DFT results

scandium(III) telluride(010) [P21/m], t_film = 10.1 Å by HSE12s => calculated smallest direct gap 1.478 eV
AuZn [P213], (001) surface, 10.0 Å film by DFT-LDA => work function 4.99 eV
AuK5P2(11-20) [R-3m], t_film = 8.3 Å by DFT (PBEsol) => work function 2.55 eV
SnCuY3SeS6 [P63], distant dopant pair by AM05 (remark: doubtful: it includes the strain energy of another functional's geometry) => interaction energy of the pair (negative for attraction) -0.049 eV
Bi2CaS4 [R-3m] by r2SCAN+D3(BJ) => formation energy -1.07 eV per atom
Rb2TeCl2Br4 [I4/m] by r2SCAN+D4 (remark: doubtful) => formation energy -1.41 eV per atom
IrLaAs2(11-20) [R-3m], t_film = 10.2 Å by r2SCAN meta-GGA => mean distance to the nearest neighbour 2.596 Å, distance between the film's outermost nuclei 8.400 Å, shortest distance between two atoms 2.392 Å
InZn3Au4 [P4/mmm] by AM05 => density of states within about 0.4 eV of the Fermi level 0.248 states/eV per atom
TaAsTe [Immm], (100) surface, 3.6 Å film by vdW-DF-C09 (remark: doubtful: it includes the strain energy of another functional's geometry) => surface energy 1.22 J/m²
FeMnCaSi2 [I-4m2], point defect Ge(Si), 25% Ge substitution by PBEsol+SOC => density of states within about 0.4 eV of the Fermi level 0.621 states/eV per atom, net spin moment of the cell 6.872 μB, largest spin moment on one atom 2.205 μB, largest orbital moment on one atom, in size 0.061 μB
Ti8CN4 [P-4m2], Mn substituting for Ti (site 1 of 4), 1 in 16 by r2SCAN+rVV10 => substitution energy 2.12 eV
Sn4AuCo2 [R-3m] by HSE06 hybrid DFT => density of states within about 0.4 eV of the Fermi level 0.387 states/eV per atom
Ga3InRh4Zr4 [Imm2] by DFT-LDA => density of states within about 0.4 eV of the Fermi level 0.745 states/eV per atom
TaCrN [P31m], (10-10) surface, 4.4 Å film by r2SCAN+rVV10 => work function 3.93 eV
Nb4V2C3 [P31m], (10-10) surface, 4.6 Å film by HSE06 hybrid DFT (remark: doubtful: it includes the strain energy of another functional's geometry) => surface energy 3.26 J/m²
Pd4TiHf2As4 [P1], neutral point defect Pd(Hf) (15-fold site), 33 atoms/cell by r2SCAN meta-GGA => mean outward shift of the defect site's first shell of neighbours -0.010 Å, largest shift of a host atom 0.124 Å